{"compound": "UAu2Al2(110) surface", "space_group": "Cmme, no. 67", "system": "4.3 Å thick", "method": "LDA", "remark": "not the ground state", "surface energy [J/m²]": 1.5}
{"compound": "La2Ni2In(100) surface", "space_group": "P4/mbm, no. 127", "system": "11.3 Å thick", "method": "LDA", "remark": "doubtful: it includes the strain energy of another functional's geometry", "surface energy [J/m²]": 1.3}
{"compound": "TaPt(001) surface", "space_group": "Cmcm, no. 63", "system": "13.4 Å thick", "method": "EAM (force field)", "surface energy [J/m²]": 1.9}
{"compound": "PdAuAgIn(100) surface", "space_group": "I-4m2, no. 119", "system": "8.3 Å thick", "method": "SevenNet-l3i5 (machine-learned potential)", "surface energy [J/m²]": 0.8}
{"compound": "Y2Au2Pb(100) surface", "space_group": "P42/mnm, no. 136", "system": "4.0 Å thick", "method": "GGA-PBEsol", "surface energy [J/m²]": 1.2}
{"compound": "In8Se(110) surface", "space_group": "I4/mmm, no. 139", "system": "16.0 Å thick", "method": "r2SCAN+SOC", "remark": "doubtful: it includes the strain energy of another functional's geometry", "surface energy [J/m²]": 0.3}
{"compound": "KTlCdSnTe4(010) surface", "space_group": "I222, no. 23", "system": "4.2 Å thick", "method": "GGA-PBEsol", "surface energy [J/m²]": 0.2}
{"compound": "cubic MgO2(110) surface", "system": "5.1 Å thick", "method": "mBEEF", "remark": "doubtful: it includes the strain energy of another functional's geometry", "surface energy [J/m²]": 1.9}
{"compound": "Ag2GeS3", "space_group": "Cc", "system": "(010) surface, 12.1 Å film", "method": "r²SCAN", "surface energy [J/m²]": 0.4}
{"compound": "In2Ga3As2Sb3(100) surface", "space_group": "Imm2, no. 44", "system": "8.6 Å thick", "method": "PET-OMAD-S+D3(BJ) (machine-learned potential)", "surface energy [J/m²]": 0.7}
{"compound": "Mg3Ru(100) surface", "space_group": "I4/mmm, no. 139", "system": "10.2 Å thick", "method": "HSE", "remark": "doubtful: it includes the strain energy of another functional's geometry", "surface energy [J/m²]": 1.1}
{"compound": "MoAl(001) surface", "space_group": "Fd-3m, no. 227", "system": "4.6 Å thick", "method": "r2SCAN+SOC", "remark": "doubtful: it includes the strain energy of another functional's geometry", "surface energy [J/m²]": 2.5}
{"compound": "BaIrGa2(10-10) surface", "space_group": "P63/mmc, no. 194", "system": "11.1 Å thick", "method": "r2SCAN+D3(BJ)-ATM+SOC", "surface energy [J/m²]": 1.1}
{"compound": "Mg2CdZnS4(010) surface", "space_group": "Cm, no. 8", "system": "4.0 Å thick", "method": "PET-OMAD-S (machine-learned potential)", "surface energy [J/m²]": 0.4}
{"compound": "Zr2PdAl", "space_group": "P4/mmm", "system": "(110) surface, 6.4 Å film", "method": "r2SCAN+D3(BJ)", "surface energy [J/m²]": 1.9}
{"compound": "Sc3Zn4Si2(10-10) surface", "space_group": "P-62m, no. 189", "system": "16.7 Å thick", "method": "r²SCAN", "surface energy [J/m²]": 1.6}
{"compound": "NaCl-type GdBi(001) surface", "system": "15.7 Å thick", "method": "GGA-PBEsol", "surface energy [J/m²]": 0.6}
{"compound": "TiNiCu2(010) surface", "space_group": "P21/m, no. 11", "system": "3.8 Å thick", "method": "GGA-PBEsol", "surface energy [J/m²]": 2.0}
{"compound": "PtPd2Ge4(11-20) surface", "space_group": "R-3m, no. 166", "system": "7.9 Å thick", "method": "GGA-PBEsol", "surface energy [J/m²]": 1.1}
{"compound": "CoNi2Te2(010) surface", "space_group": "Ibam, no. 72", "system": "5.2 Å thick", "method": "HSE", "remark": "doubtful: it includes the strain energy of another functional's geometry", "surface energy [J/m²]": 0.4}
{"compound": "ZnBi2O6(11-20) surface", "space_group": "P-31m, no. 162", "system": "10.9 Å thick", "method": "r²SCAN", "surface energy [J/m²]": 1.0}
{"compound": "CaY2Se4(110) surface", "space_group": "Imma, no. 74", "system": "5.8 Å thick", "method": "r2SCAN+rVV10", "surface energy [J/m²]": 0.5}
{"compound": "Ta10Nb3(010) surface", "space_group": "P-1, no. 2", "system": "5.4 Å thick", "method": "r2SCAN+SOC", "remark": "doubtful: it includes the strain energy of another functional's geometry", "surface energy [J/m²]": 3.0}
{"compound": "Ba6O5F", "space_group": "C2/m", "system": "(010) surface, 11.6 Å film", "method": "r2SCAN+D3(BJ)", "surface energy [J/m²]": 1.0}
{"compound": "ZrNb4Mn5", "space_group": "P4/mmm", "system": "(101) surface, 9.0 Å film", "method": "HSE", "remark": "doubtful: it includes the strain energy of another functional's geometry", "surface energy [J/m²]": 1.6}
{"compound": "Ca2Hf3O8", "space_group": "C2/m", "system": "(100) surface, 5.2 Å film", "method": "GGA-PBEsol", "surface energy [J/m²]": 0.8}
{"compound": "Fe2Ni3Cu(110) surface", "space_group": "P4/mmm, no. 123", "system": "5.3 Å thick", "method": "HSE", "remark": "doubtful: it includes the strain energy of another functional's geometry", "surface energy [J/m²]": 1.8}
{"compound": "Nb4Mo", "space_group": "I4/m", "system": "(110) surface, 15.4 Å film", "method": "r²SCAN", "surface energy [J/m²]": 2.5}
{"compound": "La3NiSi3(010) surface", "space_group": "Imm2, no. 44", "system": "4.3 Å thick", "method": "SevenNet-l3i5 (machine-learned potential)", "surface energy [J/m²]": 1.0}
{"compound": "CaScAuTe3(010) surface", "space_group": "P21/m, no. 11", "system": "10.3 Å thick", "method": "HISS", "remark": "doubtful: it includes the strain energy of another functional's geometry", "surface energy [J/m²]": 0.6}
{"compound": "AgAl(110) surface", "space_group": "P4/mmm, no. 123", "system": "10.1 Å thick", "method": "r²SCAN", "surface energy [J/m²]": 1.0}
{"compound": "Cu8In(100) surface", "space_group": "I4/mmm, no. 139", "system": "15.5 Å thick", "method": "LDA", "remark": "doubtful: it includes the strain energy of another functional's geometry", "surface energy [J/m²]": 2.2}